Calculated properties

Within HSE06, In2 Rh1 [I4/mcm, tetragonal] is found to have a frequency of the lowest Γ-point optical mode (negative values denote imaginary frequencies) of 37.26 cm-1.
Within optB88-vdW, Cu1 F6 P1 [Fm-3m, cubic] is found to have a frequency of the lowest Γ-point optical mode (negative values denote imaginary frequencies) of -53.11 cm-1.
Within r²SCAN, RbInSbH [P3m1] is found to have an electron effective mass m* of 0.08 m₀.
Within r²SCAN, SrCuNiZn2 [Cmcm] (on the lattice of SrNiAuZn2) is found to have an avg. NN distance r<sub>NN</sub> of 2.645 Å and an avg. NN distance at the Cu site (5 neighbors) of 2.589 Å.